Simulation summary

| formula | space group | system | functional | result |
|---|---|---|---|---|
| Ba2Cu3(010) surface | Cmcm, No. 63 | - | r²SCAN | adsorption energy of OH by r2SCAN -1.74 eV; adsorption energy of Cl by r2SCAN -3.02 eV; adsorption energy of Cl less that of OH by r2SCAN -1.279 eV |
| Li3PdAu4(104) surface | P4/mmm, No. 123 | - | r²SCAN | adsorption energy of OH by r2SCAN -0.76 eV; adsorption energy of OOH by r2SCAN 2.77 eV; adsorption energy of OH less that of OOH by r2SCAN -3.531 eV |
| RhPtBe2(110) surface | Fm-3m, No. 225 | - | r²SCAN | adsorption energy of OH by r2SCAN -1.17 eV; adsorption energy of OOH by r2SCAN 2.77 eV; adsorption energy of OH less that of OOH by r2SCAN -3.941 eV |
| Ti6PdGaN2(001) surface | Amm2, No. 38 | slab: large | r²SCAN | adsorption energy of OH by r2SCAN -2.719 eV |
| Ti3Co4Ga(11-20) surface | R-3m, No. 166 | - | r²SCAN | adsorption energy of OH by r2SCAN -2.02 eV; adsorption energy of Cl by r2SCAN -2.50 eV; adsorption energy of Cl less that of OH by r2SCAN -0.473 eV |